DFT results

Formula & Space group & Functional & Result \\
\hline
tetragonal Ca₄ZnO₅ & I4 & r2SCAN meta-GGA & average electron effective mass 0.45 m_0 \\
orthorhombic FeOTe & Pmma & r2SCAN+rVV10 & plasma energy 4.47 eV; root-mean-square Fermi velocity 4.52 ×10⁵ m/s; figure of merit ρ0λ 15.1 ×10⁻¹⁶ Ω m²; maximum plasma frequency 6.28 eV; ρ0λ along the best axis 7.14 ×10⁻¹⁶ Ω m² \\